Calculated properties

compound	space group	system	theory	remark	surface energy [J/m²]
yttrium tin antimonide Y10Sn3Sb3	P-62m	(0001)-oriented surface	DFT (r2SCAN)	-	0.97
scandium gallium sulfide Sc4GaS3	P6_3/mmc	(10-11)-oriented surface	DFT (r2SCAN)	-	0.90
niobium tungsten silicide Nb2WSi2	P4/mbm	(111)-oriented surface	DFT (r2SCAN)	-	2.23
Pd5InP	P4/mmm	(100) surface	DFT (r2SCAN)	-	1.48
(130)-oriented protactinium(V) chloride surface	C2/c	-	r2SCAN+rVV10	-	0.10
Y-Mg-Ag compound Y4MgAg3	Pmmm	(011)-oriented surface	DFT (r2SCAN)	-	1.18
(211)-oriented half-Heusler TaRuSb surface	-	-	DFT (r2SCAN)	may be polar	2.22
(010)-oriented orthorhombic lanthanum disulphide surface	-	-	DFT (r2SCAN)	-	0.60
LaMg6In6	Immm	(101) surface	DFT (r2SCAN)	-	0.66
copper mercury gallium telluride CuHg2GaTe4	I-42m	(102)-oriented surface	r2SCAN+rVV10	-	0.37
(010)-oriented ferric metaphosphate surface	Cc	-	r2SCAN+U	-	1.39
Y-Pd-Al compound YPdAl	Pnma	(112)-oriented surface	DFT (r2SCAN)	-	1.39
yttrium aluminum sulfide Y3AlS6	Cmc2_1	(021)-oriented surface	DFT (r2SCAN)	-	0.66
(001)-oriented CaLaCrMoO6 surface	Pc	-	DFT (r2SCAN)	may be polar	1.41
CoPd5	Cmmm	(001) surface	DFT (r2SCAN)	-	1.77
(001)-oriented In3SbSe6 surface	P-1	-	r2SCAN+rVV10	-	0.17
HgWO4	C2/c	(010) surface	DFT (r2SCAN)	-	0.44
cesium erbium cadmium telluride CsErCdTe3	Cmcm	(010)-oriented surface	r2SCAN+rVV10	-	0.29
manganese palladium germanide MnPd3Ge2	Pmc2_1	(010)-oriented surface	DFT (r2SCAN)	-	1.25
(001)-oriented ordered Mg0.6Hg0.4Se surface	I-4m2	-	DFT (r2SCAN)	may be polar	1.22
Co-Ru-Ga compound Co2RuGa	Fm-3m	(100)-oriented surface	DFT (r2SCAN)	-	2.14
(105)-oriented calcium bismuth tantalate surface	I4/mmm	-	DFT (r2SCAN)	perhaps lowered by a distortion	1.10
(20-3)-oriented SbAs3Te6 surface	P2_1/m	-	r2SCAN+rVV10	-	0.23
NaTa3N5	Cmcm	(100) surface	DFT (r2SCAN)	-	1.20
erbium nickel arsenide ErNi4As2	P4_2/mnm	(211)-oriented surface, without spin polarization	DFT (r2SCAN)	-	1.45
(100)-oriented double perovskite Sr2AlSbO6 surface	-	-	r2SCAN+rVV10	-	1.61
(025)-oriented iodotrifluoromethane surface	Cmce	-	r2SCAN+rVV10	-	0.11
copper indium gallium selenide Cu3In2GaSe6	C2	(001)-oriented surface	DFT (r2SCAN)	-	0.41
lithium lanthanum telluride LiLaTe2	R-3m	(0001)-oriented surface	DFT (r2SCAN)	may be polar	0.62
tantalum cobalt nitride Ta4Co2N	Fd-3m	(311)-oriented surface	DFT (r2SCAN)	-	3.07
BaIn2Te4	Cccm	(010) surface	DFT (r2SCAN)	-	0.31
(011)-oriented Ca2AlPN4 surface	Pmmn	-	DFT (r2SCAN)	-	1.18